First-principles data

Calculations on InB4PAs4 (space group I-4) with EV93 yield a mean electron effective mass of 0.37 electron masses.